First-principles data

r²SCAN predicts that BaGeIrO6 (space group P312) has an average vibrational frequency of the barium atoms of 92 1/cm, an average vibrational frequency of the germanium atoms of 257 1/cm, an average vibrational frequency of the iridium atoms of 199 1/cm and an average vibrational frequency of the oxygen atoms of 457 1/cm.
r²SCAN predicts that Na2TiOS2 (space group P21/c) has an average vibrational frequency of the sodium atoms of 149 1/cm, an average vibrational frequency of the titanium atoms of 326 1/cm, an average vibrational frequency of the oxygen atoms of 406 1/cm and an average vibrational frequency of the sulfur atoms of 213 1/cm.